Crystal; Symmetry; Case; Theory; Remark; Result
MgAg2SnSe4; I-42m; +1% biaxial strain in the (100) plane; AM05; -; atomic volume 27 Å3/atom
orthorhombic GaAl4As5; Imm2, orthorhombic; -; PET-OMat-S (machine-learned potential); -; incompressibility 65 GPa
CsCl-type RuSi; Pm-3m; +2.25% shear strain between [110] and [001]; GGA-PBEsol; -; lowest optical phonon frequency at Γ (imaginary shown as negative) 212.7 cm⁻¹
monoclinic BiInTe2; C2/m, monoclinic; -; MACE-MPA-0 (machine-learned potential); -; "GH 6.81 GPa; Hill Young's modulus EH 18.77 GPa; max. Γ phonon freq. (computed cell) 132.5 cm⁻¹; Poisson's ratio νH in the Hill approximation 0.379; longitudinal acoustic velocity (polycrystalline average) 2.364 km s⁻¹; polycrystalline transverse sound velocity 1.045 km s⁻¹"
cubic InAg2Lu; Fm-3m, cubic; -; r2SCAN meta-GGA; -; "D_calc 10.40 g/cc; mean nearest-neighbour distance 2.971 Å; lattice parameter a 6.861 Å; Lu-site bond length averaged over the 8 nearest neighbours 2.971 Å"
monoclinic Pb2O3; P21/c, monoclinic; at 16 GPa; r2SCAN50; -; computed direct gap Eg,dir 4.556 eV
orthorhombic Al3NP2; Imm2, orthorhombic; -; r2SCAN meta-GGA; -; enthalpy of formation -0.9 eV/atom
trigonal Pd2LaBaP2; P-3m1, trigonal; at 3 GPa; GGA-PBEsol; without LO-TO splitting; highest phonon wavenumber at q = 0 (without LO–TO splitting) 308 cm⁻¹
rhombohedral Pb2TlKBr6; R3, rhombohedral; -; SOGGA; -; atomic volume 37 Å3/atom
rhombohedral SnMo3Ti3Ge; R3, rhombohedral; -; r2SCAN+SOC; -; computed bandgap 0.0 eV
YTi2N3; P-3m1; -; rev-vdW-DF2; -; N(E) within ~0.2 eV of EF 0.349 states/eV per atom
Ta3NbN4; Pmm2; -; AM05; doubtful: it includes the strain energy of another functional's geometry; enthalpy of formation -1.2 eV/atom